| Compound | Case | Functional | Remark | Reaction energy of the ligand's uptake [eV] |
|---|---|---|---|---|
| fluorinated monoclinic ZrO2(-111), with 18.0 F per nm² | reaction Zr(NMe2)2* + F* + Ga(NMe2)3(g) → Zr(NMe2)3* + GaF(NMe2)2(g) at a top Zr atom (originally bonded to 6 F; already out on the surface, 6.4 Å from its lattice site), in a rebuilt form of the surface, 1.33 nm² cell | rev-vdW-DF2//r²SCAN+rVV10 | not checked against measurements; includes a rearrangement of the surface; the last uptake includes an O atom's return to its site; the surface has many rebuilt forms, and lower ones may exist; the surface is metastable, as it has a lower form | 0.59 |
| β-ZrF4(100) with one added ZrF4 unit | reaction Zr(OCH3)* + F* + CH3OH(g) → Zr(OCH3)2* + HF(g) at the added Zr atom (originally bonded to 6 F), 1.54 nm² cell | rev-vdW-DF2//r²SCAN+rVV10 | not checked against measurements; a state may be metastable | 0.09 |
| MnCl2(10-14) | reaction Mn(CF3COO)* + Cl* + CF3COOH(g) → Mn(CF3COO)2* + HCl(g) at a top Mn atom (originally bonded to 5 Cl), 1.58 nm² cell | HSE06-D3(BJ)//r²SCAN+rVV10 | not checked against measurements | 0.28 |
| LaCl3 (10-10) surface | reaction La(OiPr)2* + Cl* + iPrOH(g) → La(OiPr)3* + HCl(g) at a top La atom (originally bonded to 8 Cl), 1.96 nm² surface cell | r²SCAN+rVV10 | not checked against measurements | 0.67 |